{"formula": "FeAsSe", "sg": "P212121", "xc": "r2SCAN meta-GGA", "enthalpy of formation [eV per atom]": -0.21}
{"formula": "Bi1 O3 Rb1", "sg": "#63", "xc": "r2SCAN+rVV10", "net magnetization [μB per atom]": 0.00}